- amorphous HfO2 film surface with an areal OH density of 6.7/nm², reaction O-H* + Hf(NEtMe)4 → O-Hf(NEtMe)3* + HNEtMe (Hf(NEtMe)4 = tetrakis(ethylmethylamido)hafnium) at a full inhibitor layer of butylphosphonic acid (bound by BuPO3H2 + OH* → PC4H10O3* + H2O; 3.3 per nm²), supercell area 1.19 nm², p_gas = 10 Pa: transition-state theory on ωB97M-V//r²SCAN+rVV10 (remark: not checked against measurements; a structure isn't fully relaxed; from a constrained structure, not a true saddle; one patch of a glass that a learned potential made; other bonds change too; with estimated vibrations) decadic logarithm of the rate coefficient in s⁻¹ for reaction out of the adsorbed state at 250 °C -30.4
- amorphous SiO2 with 4.1 OH per nm², reaction O-H* + SiH3(NSi2H6) → O-SiH2(NSi2H6)* + H2, 1.45 nm² cell, gas at 10 Pa: transition-state theory on optB88-vdW//r²SCAN+rVV10 (remark: r2SCAN+rVV10 missed its lab check on sticking probabilities; one patch of a glass that a learned potential made; the slab has a lower form; with estimated vibrations) decadic logarithm of the rate coefficient in s⁻¹ for reaction out of the adsorbed state at 250 °C -3.6
- clean (0001) surface of ruthenium, reaction HfCp(NMe2)3 → Hf(C5H5)(NMe2)2* + NMe2* (HfCp(NMe2)3 = (cyclopentadienyl)tris(dimethylamido)hafnium) at a full inhibitor layer of butylphosphonic acid (bound by BuPO3H2 → PC4H10O3* + ½ H2; 5.7 per nm²), supercell area 1.57 nm², p_gas = 10 Pa: transition-state theory on rev-vdW-DF2//r²SCAN+rVV10 (remark: not checked against measurements; a surface atom is drawn up, over an unknown barrier; from a constrained structure, not a true saddle; the reference layer relaxed to a lower form; the top may be a constrained point on the way into the layer; with estimated vibrations) decadic logarithm of the rate coefficient in s⁻¹ for reaction out of the adsorbed state at 250 °C -53.7
- clean (110) surface of tungsten, reaction pyrrole → NC4H4* + H* (by N-H scission), supercell area 1.13 nm², p_gas = 10 Pa: transition-state theory on rev-vdW-DF2//r²SCAN+rVV10 (remark: this method missed its lab check on sticking probabilities; with estimated vibrations) decadic logarithm of the rate coefficient in s⁻¹ for reaction out of the adsorbed state at 250 °C 5.4
- bare TiN(100), reaction [C6H6N]* + MoCp2H2 → H* + [C6H6N]MoH(C5H5)2 (MoCp2H2 = bis(cyclopentadienyl)dihydridomolybdenum) at a full inhibitor layer of aniline (bound by aniline → C6H6N* + ½ H2; 4.5 per nm²), 1.78 nm² cell, gas at 10 Pa: transition-state theory on optB88-vdW//r²SCAN+rVV10 (remark: not checked against measurements; from a constrained structure, not a true saddle; its electronic state is in doubt; with estimated vibrations) decadic logarithm of the rate coefficient in s⁻¹ for reaction out of the adsorbed state at 250 °C -36.0
- a-Si3N4 with an areal density of 4.3 per nm² for NH2 and 4.3 per nm² for NH, reaction N-H* + MoO2Cl2 → N-MoO2Cl* + HCl at a full inhibitor layer of CF3C2H4SH (bound by CF3C2H4SH + NH2* → C3H4SF3* + NH3; 3.4 per nm²), supercell area 1.16 nm², p_gas = 10 Pa: transition-state theory on optB88-vdW//r²SCAN+rVV10 (remark: not checked against measurements; an unconfirmed saddle; its edge-sharing tetrahedra may be unusually reactive; one patch of a glass that a learned potential made; the slab has a lower form; with estimated vibrations) decadic logarithm of the rate coefficient in s⁻¹ for reaction out of the adsorbed state at 400 °C 1.0
- amorphous Al2O3 film surface with an areal OH density of 7.2/nm², reaction O-H* + MoCl5 → O-MoCl4* + HCl at a full inhibitor layer of phenol (bound by phenol + OH* → C6H5O* + H2O; 3.6 per nm²), less one molecule per cell,, supercell area 1.11 nm², p_gas = 10 Pa: transition-state theory on optB88-vdW//r²SCAN+rVV10 (remark: not checked against measurements; one patch of a glass that a learned potential made; the slab has a lower form; with estimated vibrations) decadic logarithm of the rate coefficient in s⁻¹ for reaction out of the adsorbed state at 400 °C 6.0
- H-terminated Si(100)-(2×1), one H per surface dimer atom, reaction Si-H* + Si3H8 → Si-SiH2(SiH3)* + SiH4, supercell area 1.18 nm², p_gas = 10 Pa: transition-state theory on HSE06-D3(BJ)//r²SCAN+rVV10 (remark: r2SCAN+rVV10 missed its lab check on sticking probabilities; with estimated vibrations) decadic logarithm of the rate coefficient in s⁻¹ for reaction out of the adsorbed state at 250 °C -9.0